First-principles data

DFT (r2SCAN) run on H diffusion along the coincidence interface of Ru(0001) with Ti-terminated TiN(111), domain-matched at 16:13 surface unit cells, 13.9° twist, TiN carrying strains of 0.3% and 0.3% (remark: this method missed its lab check; an idealized interface) finished: diffusion activation energy along [2-1-10], including any defect formation = 0.66 eV, diffusion activation energy along [01-10], including any defect formation = 0.66 eV, minimum activation energy over directions, referenced to bulk diffusion = 0.14 eV, effective boundary activation energy with segregation, Qgb + E_seg, minus the bulk activation energy (lowest-Q direction) = -0.38 eV
RPBE run on in-plane O diffusion at the Cu(111)/TiN(111) coincidence interface (N-terminated TiN), domain-matched at 4:3 surface unit cells, 30° twist, TiN carrying strains of -2.4% and -2.4% (remark: the same calculation in r2SCAN missed its lab check; an idealized interface) finished: diffusion activation energy along [-101], including any defect formation = 0.69 eV, diffusion activation energy along [1-21], including any defect formation = 0.69 eV, minimum activation energy over directions, referenced to bulk diffusion = 0.23 eV, effective boundary activation energy with segregation, Qgb + E_seg, minus the bulk activation energy (lowest-Q direction) = -0.24 eV
RPBE run on Mo self-diffusion along the Σ5 (210)[001] symmetric tilt grain boundary in bcc Mo (remark: the same calculation in r2SCAN missed its lab check; may depend on the cell's width) finished: diffusion activation energy along [001], including any defect formation = 0.75 eV, diffusion activation energy along [1-20], including any defect formation = 2.05 eV, minimum activation energy over directions, referenced to bulk diffusion = -3.20 eV
DFT (r2SCAN) run on Rh self-diffusion along the coincidence interface of Rh(111) with Si-terminated 3C-SiC(111), domain-matched at 4:3 surface unit cells, 30° twist, SiC carrying strains of 0.7% and 0.7% (remark: this method missed its lab check; an idealized interface; may depend on the cell's width) finished: diffusion activation energy along [-101], including any defect formation = 3.06 eV, diffusion activation energy along [1-21], including any defect formation = 3.06 eV
DFT (r2SCAN) run on C diffusion along the coincidence interface of Rh(111) with β-Si3N4(0001), domain-matched at 25:3 surface unit cells, 30° twist, Si3N4 carrying strains of 2% and 2% (remark: this method missed its lab check; an idealized interface) finished: diffusion activation energy along [-101], including any defect formation = 1.55 eV, diffusion activation energy along [1-21], including any defect formation = 1.55 eV, minimum activation energy over directions, referenced to bulk diffusion = -0.06 eV, effective boundary activation energy with segregation, Qgb + E_seg, minus the bulk activation energy (lowest-Q direction) = -0.95 eV
DFT-PBEsol run on diffusion of P through the fcc Cu lattice (remark: the same calculation in r2SCAN missed its lab check) finished: Q (formation + migration) = 1.64 eV
DFT (r2SCAN) run on Rh self-diffusion along the Σ5 (001) twist grain boundary in fcc Rh (remark: this method missed its lab check) finished: diffusion activation energy along [310], including any defect formation = 1.65 eV, diffusion activation energy along [-130], including any defect formation = 1.66 eV
DFT-PBEsol run on O diffusion along the Σ3 (111)[1-10] symmetric tilt grain boundary in fcc Al (remark: the same calculation in r2SCAN missed its lab check) finished: diffusion activation energy along [1-10], including any defect formation = 0.78 eV, diffusion activation energy along [11-2], including any defect formation = 0.78 eV, minimum activation energy over directions, referenced to bulk diffusion = -0.25 eV, effective boundary activation energy with segregation, Qgb + E_seg, minus the bulk activation energy (lowest-Q direction) = -0.25 eV
RPBE+D4 run on Ir self-diffusion along the coincidence interface of Ir(111) with two sheets of graphene, 13:16 interface supercell, layers twisted by 13.9°, graphene lattice strained -0.5% and -0.5% (remark: the same calculation in r2SCAN missed its lab check; an idealized interface) finished: diffusion activation energy along [-101], including any defect formation = 2.32 eV, diffusion activation energy along [1-21], including any defect formation = 2.32 eV, minimum activation energy over directions, referenced to bulk diffusion = -3.07 eV
DFT-PBEsol run on W self-diffusion along the Σ5 (310)[001] symmetric tilt grain boundary in bcc W (remark: the same calculation in r2SCAN missed its lab check) finished: diffusion activation energy along [001], including any defect formation = 3.13 eV, diffusion activation energy along [1-30], including any defect formation = 3.83 eV, minimum activation energy over directions, referenced to bulk diffusion = -2.02 eV
DFT (r2SCAN) run on Ir self-diffusion along the Σ5 (310)[001] symmetric tilt grain boundary in fcc Ir (remark: this method missed its lab check) finished: diffusion activation energy along [001], including any defect formation = 2.15 eV, diffusion activation energy along [1-30], including any defect formation = 2.09 eV, minimum activation energy over directions, referenced to bulk diffusion = -2.24 eV
RPBE+D4 run on Cu self-diffusion along the coherent interface of Cu(111) with two sheets of h-BN, matched at 1:1 surface cells, rotated by 0°, BN strained by 0.7% and 0.7% (remark: the same calculation in r2SCAN missed its lab check; an idealized interface) finished: diffusion activation energy along [-101], including any defect formation = 1.65 eV, diffusion activation energy along [1-21], including any defect formation = 1.65 eV, minimum activation energy over directions, referenced to bulk diffusion = -0.87 eV
DFT (r2SCAN) run on Ag diffusing along the Σ7 (321) grain boundary with symmetric tilt about [-111] in face-centred cubic Au (remark: this method missed its lab check) finished: diffusion activation energy along [-111], including any defect formation = 0.74 eV, diffusion activation energy along [1-45], including any defect formation = 0.81 eV
DFT (r2SCAN) run on Ag self-diffusion along the Σ9 (221)[1-10] symmetric tilt grain boundary in fcc Ag (remark: this method missed its lab check) finished: diffusion activation energy along [1-10], including any defect formation = 0.71 eV, diffusion activation energy along [11-4], including any defect formation = 0.71 eV
DFT-PBEsol run on O diffusion along the coincidence interface of Mo(110) with Ta-terminated WC-type TaN(0001), matched at 15:14 surface cells, rotated by 0.4°, TaN strained by 1.4% and -0.7% (remark: the same calculation in r2SCAN missed its lab check; an idealized interface) finished: diffusion activation energy along [-111], including any defect formation = 1.99 eV, diffusion activation energy along [1-12], including any defect formation = 1.74 eV
DFT (r2SCAN) run on Cu self-diffusion along the coincidence interface of Cu(111) with C-terminated 3C-SiC(-1-1-1), domain-matched at 13:9 surface unit cells, 13.9° twist, SiC carrying strains of -1.4% and -1.4% (remark: this method missed its lab check; an idealized interface) finished: diffusion activation energy along [-101], including any defect formation = 1.13 eV, diffusion activation energy along [1-21], including any defect formation = 1.13 eV
DFT-PBEsol run on Mn diffusion along the coincidence interface of Cu(111) with β-Si3N4(0001), domain-matched at 9:1 surface unit cells, 0° twist, Si3N4 carrying strains of -0.3% and -0.3% (remark: the same calculation in r2SCAN missed its lab check; an idealized interface) finished: diffusion activation energy along [-101], including any defect formation = 1.81 eV, diffusion activation energy along [1-21], including any defect formation = 1.81 eV, minimum activation energy over directions, referenced to bulk diffusion = -0.22 eV, effective boundary activation energy with segregation, Qgb + E_seg, minus the bulk activation energy (lowest-Q direction) = -0.50 eV
DFT (r2SCAN) run on Rh self-diffusion along the coincidence interface of Rh(111) with bcc Ta(110), 6:5 coincidence cell, rotation angle 19.5°, Ta strained by -0.4% and -2.4% (remark: this method missed its lab check; an idealized interface; metastable, as the host can rebuild around the defect) finished: diffusion activation energy along [-101], including any defect formation = 3.09 eV, diffusion activation energy along [1-21], including any defect formation = 3.11 eV
DFT (r2SCAN) run on in-plane H diffusion at the Rh(111)/TiN(111) coincidence interface (Ti-terminated TiN), domain-matched at 16:13 surface unit cells, 13.9° twist, TiN carrying strains of -0.4% and -0.4% (remark: this method missed its lab check; an idealized interface) finished: diffusion activation energy along [-101], including any defect formation = 0.51 eV, diffusion activation energy along [1-21], including any defect formation = 0.51 eV, minimum activation energy over directions, referenced to bulk diffusion = 0.13 eV, effective boundary activation energy with segregation, Qgb + E_seg, minus the bulk activation energy (lowest-Q direction) = -0.19 eV
rev-vdW-DF2 run on bulk self-diffusion of ruthenium (remark: the same calculation in r2SCAN missed its lab check) finished: Q (formation + migration) = 5.26 eV
DFT (r2SCAN) run on Rh self-diffusion along the coincidence interface of Rh(111) with Ta-terminated WC-type TaN(0001), domain-matched at 16:13 surface unit cells, 13.9° twist, TaN carrying strains of 1.5% and 1.5% (remark: this method missed its lab check; an idealized interface) finished: diffusion activation energy along [-101], including any defect formation = 2.70 eV, diffusion activation energy along [1-21], including any defect formation = 2.70 eV, minimum activation energy over directions, referenced to bulk diffusion = -1.01 eV
RPBE run on Ru self-diffusion along the coincidence interface of Ru(0001) with Ta-terminated WC-type TaN(0001), domain-matched at 16:13 surface unit cells, 13.9° twist, TaN carrying strains of 2.2% and 2.2% (remark: the same calculation in r2SCAN missed its lab check; an idealized interface) finished: diffusion activation energy along [2-1-10], including any defect formation = 3.49 eV, diffusion activation energy along [01-10], including any defect formation = 3.49 eV, minimum activation energy over directions, referenced to bulk diffusion = -1.42 eV
DFT (r2SCAN) run on Ta self-diffusion in bulk bcc Ta (remark: this method missed its lab check) finished: Q (formation + migration) = 3.89 eV